{"formula": "amorphous indium gallium zinc oxide with an atomic ratio of In:Ga:Zn = 3:1:1", "case": "O atom (bonded to 3 In and 1 Zn at 2.03 to 2.30 Å), quenched, defect-free, sample ID 7", "xc": "HSE06 on r2SCAN geometries", "remark": "such values missed their lab check; a learned potential made the glass", "¹⁷O quadrupole coupling constant (C_Q) [MHz]": 3.54}
{"formula": "amorphous In-Ga-Zn oxide (In:Ga:Zn = 3:2:1)", "case": "O atom (bonded to 2 In and 1 Ga at 1.86 to 2.12 Å), defect-free, quenched sample 3", "xc": "r2SCAN", "remark": "such values missed their lab check; a learned potential made the glass", "¹⁷O quadrupole coupling constant (C_Q) [MHz]": 6.06, "quadrupolar asymmetry": 0.36}
{"formula": "amorphous indium gallium zinc oxide with an atomic ratio of In:Ga:Zn = 1:1:4", "case": "O atom (bonded to 1 Ga and 2 Zn; 3.03 Å from the defect) at an O vacancy (charge 0; the missing O was bonded to 1 In and 2 Zn; nearest metals Zn at 1.6 Å, Zn at 1.7 Å, In at 1.8 Å, Zn at 2.8 Å and In at 3.0 Å)", "xc": "r2SCAN", "remark": "such values missed their lab check; a learned potential made the glass", "¹⁷O quadrupole coupling constant (C_Q) [MHz]": 4.36, "quadrupolar asymmetry": 0.46}
{"formula": "a-GaZnO (Ga:Zn = 5:1)", "case": "O atom (neighbours Ga at 1.80 Å (which has 4 O), Ga at 1.81 Å (4 O); 3.35 Å from the defect) at an O vacancy (charge 0; the missing O was bonded to 3 Ga; nearest metals Ga at 1.5 Å, Ga at 1.7 Å, Ga at 2.4 Å, Ga at 3.1 Å and Ga at 3.4 Å)", "xc": "LAK on r2SCAN geometries", "remark": "such values missed their lab check; a learned potential made the glass", "¹⁷O quadrupole coupling constant (C_Q) [MHz]": -4.37, "quadrupolar asymmetry": 0.56}
{"formula": "a-InGaO (In:Ga = 2:1)", "case": "O atom (bonded to 3 In and 1 Ga at 2.04 to 2.35 Å), quenched, defect-free, sample ID 4", "xc": "HSE06 on r2SCAN geometries", "remark": "such values missed their lab check; a learned potential made the glass", "¹⁷O quadrupole coupling constant (C_Q) [MHz]": -1.84}
{"formula": "amorphous indium gallium zinc oxide with an atomic ratio of In:Ga:Zn = 2:3:1", "case": "O atom (bonded to 1 In and 2 Ga; 3.71 Å from the defect) at an O vacancy (charge +2; the missing O was bonded to 1 In and 2 Ga; nearest metals In at 2.0 Å, Ga at 2.3 Å, Ga at 2.5 Å, Ga at 3.5 Å and Ga at 3.7 Å)", "xc": "HSE06 on r2SCAN geometries", "remark": "such values missed their lab check; a learned potential made the glass; includes a lasting rearrangement of the glass", "¹⁷O quadrupole coupling constant (C_Q) [MHz]": 5.33}
{"formula": "amorphous indium gallium zinc oxide with an atomic ratio of In:Ga:Zn = 1:3:6", "case": "O atom (bonded to 1 In and 3 Zn at 1.89 to 2.23 Å), quenched, defect-free, sample ID 5", "xc": "HSE06 on r2SCAN geometries", "remark": "such values missed their lab check; a learned potential made the glass", "¹⁷O quadrupole coupling constant (C_Q) [MHz]": -1.18}
{"formula": "amorphous In2O3", "case": "O atom (bonded to 4 In; 3.65 Å from the defect) (the lower in coupling of 2 such) at interstitial H (charge -1; as a hydroxyl; nearest metals In at 2.5 Å, In at 2.6 Å, In at 2.6 Å, In at 2.7 Å and In at 3.0 Å)", "xc": "r2SCAN", "remark": "such values missed their lab check; a learned potential made the glass; it may ionize in a larger cell; metals trap two of the electrons, and in HSE06 such forms are almost never as stable as charge +1; includes a lasting rearrangement of the glass", "¹⁷O quadrupole coupling constant (C_Q) [MHz]": -3.46, "quadrupolar asymmetry": 0.68}
{"formula": "a-GaZnO (Ga:Zn = 2:1)", "case": "O atom (bonded to 3 Ga; 2.79 Å from the defect) at an O vacancy (charge +2; the missing O was bonded to 2 Ga and 1 Zn; nearest metals Ga at 1.9 Å, Ga at 2.2 Å, Zn at 2.5 Å, Ga at 3.4 Å and Ga at 3.5 Å)", "xc": "HSE06 on r2SCAN geometries", "remark": "such values missed their lab check; a learned potential made the glass", "¹⁷O quadrupole coupling constant (C_Q) [MHz]": 4.41}
{"formula": "a-InGaO (In:Ga = 1:1)", "case": "O atom (bonded to 2 Ga; 2.33 Å from the defect) at an O vacancy with one H 2.5 Å away (charge -1; as H on metal; the missing O was bonded to 3 In; the metals nearest to the vacant site are In at 1.6 Å, In at 1.9 Å, In at 2.2 Å, Ga at 3.2 Å and In at 3.5 Å)", "xc": "r2SCAN", "remark": "such values missed their lab check; a learned potential made the glass; metals trap two of the electrons, and in HSE06 such forms are almost never as stable as charge +1", "¹⁷O quadrupole coupling constant (C_Q) [MHz]": -6.06, "quadrupolar asymmetry": 0.77}
{"formula": "a-InGaO (In:Ga = 1:5)", "case": "O atom (bonded to 3 Ga; 2.87 Å from the defect) at an O vacancy holding one H (charge -1; as H on metal; the missing O was bonded to 1 In and 2 Ga; nearest metals Ga at 1.8 Å, In at 2.1 Å, Ga at 2.1 Å, Ga at 3.4 Å and Ga at 3.6 Å)", "xc": "HSE06 on r2SCAN geometries", "remark": "such values missed their lab check; a learned potential made the glass; metals trap two of the electrons, and in HSE06 such forms are almost never as stable as charge +1", "¹⁷O quadrupole coupling constant (C_Q) [MHz]": 5.72}
{"formula": "amorphous InGaZnO4", "case": "O atom (bonded to 3 In and 1 Zn; to 2 In and 2 Zn without the defect; 2.92 Å from the defect) at an O vacancy with one H 4.2 Å away (charge -1; as H on metal; the missing O was bonded to 2 In, 1 Ga and 1 Zn; the metals nearest to the vacant site are In at 1.6 Å, In at 2.0 Å, Zn at 2.2 Å, Ga at 3.3 Å and Ga at 3.4 Å)", "xc": "HSE06 on r2SCAN geometries", "remark": "such values missed their lab check; a learned potential made the glass; metals trap two of the electrons, and in HSE06 such forms are almost never as stable as charge +1", "¹⁷O quadrupole coupling constant (C_Q) [MHz]": -2.47}
{"formula": "amorphous Ga₂O₃", "case": "O atom (bonded to 3 Ga; 2.72 Å from the defect) at an O vacancy holding two H (charge +2; as one H on metal and a hydroxyl; the missing O was bonded to 3 Ga; nearest metals Ga at 1.8 Å, Ga at 1.9 Å, Ga at 2.3 Å, Ga at 3.0 Å and Ga at 3.7 Å)", "xc": "r2SCAN", "remark": "such values missed their lab check; a learned potential made the glass", "¹⁷O quadrupole coupling constant (C_Q) [MHz]": 4.76, "quadrupolar asymmetry": 0.43}
{"formula": "a-InZnO (In:Zn = 1:2)", "case": "O atom (bonded to 3 In and 1 Zn; 2.76 Å from the defect) at interstitial H (charge -1; as H on metal; nearest metals Zn at 1.6 Å, Zn at 1.8 Å, Zn at 2.5 Å, In at 2.9 Å and Zn at 3.3 Å)", "xc": "r2SCAN", "remark": "such values missed their lab check; a learned potential made the glass; usually not the lowest form at this charge", "¹⁷O quadrupole coupling constant (C_Q) [MHz]": -2.22, "quadrupolar asymmetry": 0.43}
{"formula": "amorphous indium gallium zinc oxide with an atomic ratio of In:Ga:Zn = 2:1:3", "case": "O atom (bonded to 2 In and 2 Zn; 3.16 Å from the defect) at an O vacancy holding one H (charge +1; as H on metal; the missing O was bonded to 3 In and 1 Zn; nearest metals In at 2.0 Å, Zn at 2.3 Å, In at 2.4 Å, In at 2.5 Å and Zn at 2.8 Å)", "xc": "r2SCAN", "remark": "such values missed their lab check; a learned potential made the glass", "¹⁷O quadrupole coupling constant (C_Q) [MHz]": -2.13, "quadrupolar asymmetry": 0.24}
{"formula": "amorphous In-Ga-Zn oxide (In:Ga:Zn = 4:1:1)", "case": "O atom (bonded to 2 In and 2 Ga; 2.88 Å from the defect) at interstitial H (charge +1; as a hydroxyl; nearest metals In at 2.5 Å, In at 2.6 Å, In at 2.6 Å, In at 2.7 Å and Ga at 2.8 Å)", "xc": "LAK on r2SCAN geometries", "remark": "such values missed their lab check; a learned potential made the glass", "¹⁷O quadrupole coupling constant (C_Q) [MHz]": 0.94}